DFT results

compound  space group  theory  result
Ni₂AgTeO₆  P1, no. 1  r2SCAN+U  magnitude of the spin contribution to the silver magnetic moment in the presence of SOC 0.42 μB; magnitude of the spin contribution to the nickel magnetic moment in the presence of SOC 1.66 μB; total spin mag. moment incl. SO coupling 0.99 μB per formula unit
Na2AgU2Se6  C2/m  r2SCAN+rVV10  magnitude of the spin contribution to the uranium magnetic moment in the presence of SOC 1.53 μB
NpK₃Cl₇  Cm, no. 8  r2SCAN+rVV10  magnitude of the spin contribution to the neptunium magnetic moment in the presence of SOC 2.74 μB; total spin mag. moment incl. SO coupling 2.87 μB per formula unit
OsCd₂Na₃O₆  C2/m, no. 12  r²SCAN  magnitude of the spin contribution to the osmium magnetic moment in the presence of SOC 1.37 μB
MnRb₂Te₂  Ibam, no. 72  r2SCAN+rVV10  magnitude of the spin contribution to the manganese magnetic moment in the presence of SOC 4.31 μB
Ta3Fe  P4/mmm  r²SCAN  magnitude of the spin contribution to the iron magnetic moment in the presence of SOC 1.71 μB
Ti6AuBi  Pm-3  r²SCAN  magnitude of the spin contribution to the titanium magnetic moment in the presence of SOC 0.35 μB
PuTl₂O₄  C2/m, no. 12  r2SCAN+U  magnitude of the spin contribution to the plutonium magnetic moment in the presence of SOC 1.64 μB